Computed values

Within r2SCAN+rVV10, the band of the O-H stretch of weakly hydrogen-bonded OH bonded to Si (the lower in wavenumber of 2 such; 4 modes per cell) at the reacting site after the step O-MoOCl3* + NH3 → O-MoOCl2(NH2)* + HCl (earlier: MoOCl4 binds at O-H and loses Cl as HCl) on (101) surface of α-cristobalite SiO2 with 4.9 Q³ silanols/nm² (lateral cell size 1.6 nm²) (remark: the product may have lower forms) is found to have a mean length of the stretching bonds of 0.968 Å, a Cartesian force constant between the bond's two atoms (along the bond) of 47.1 eV/Å² and a hydrogen-bond length from H to Cl or O of 2.35 Å.